Q: What does GGA-PBEsol give for Sc3NiAl4 (Im-3m)?
A: The ΔHf is -0.3 eV/atom.